Computed values

Q: What does r²SCAN ΔSCF give for the O atom (of those within 4 Å) whose 1s level changes most at interstitial H (charge -1) in a-InGaO (In:Ga = 1:2) (remark: not checked against measurements; a learned potential made the glass; some sites include a lasting rearrangement of the glass; most sites probably have a lower form)?
A: The scatter (1σ) of the core-level O 1s binding-energy shift (over 8 sites) is 0.55 eV.

Q: What does PBEsol on r²SCAN geometries give for a Hf-for-Si substitution in titanium disilicide (Fddd) (rich limits set by the pure elements or spontaneous vacancies, ignoring other compounds) (remark: not checked against measurements)?
A: The solution energy (Ti-rich, Hf from bulk Hf) is 0.57 eV and the solution energy (Si-rich, Hf from bulk Hf) is 1.57 eV.

Q: What does r²SCAN+rVV10 give for the reaction O-H* + Mo(MeCp)(CO)2(NO) → O-Mo(CO)2(NO)* + MeCpH (Mo(MeCp)(CO)2(NO) = dicarbonyl(methylcyclopentadienyl)(nitrosyl)molybdenum) on β-Si3N4(0001) with 6.0 OH/nm² and 6.0 NH/nm² (1.50 nm² cell) (remark: this method missed its lab check on barriers; a higher saddle may lie on the way; an unconfirmed saddle; the slab has a lower form)?
A: The activation barrier (from the adsorbed state) is 1.58 eV and the transition-state energy (relative to the separated reactants) is 0.76 eV.

Task: estimate the RPBE//r²SCAN+rVV10 result for the removal of one surface atom as HfF4(g) on amorphous HfO2 surface with an initial OH density of 6.7 nm⁻², after uptake of 3.3 HF nm⁻² (1.20 nm² cell) (remark: not checked against measurements; a rebuilt layer, which a real surface needn't reach; an upper bound; one patch of a glass that a learned potential made).
Answer: removal energy (at the easiest site found, with any ligands taken from the surface) 2.54 eV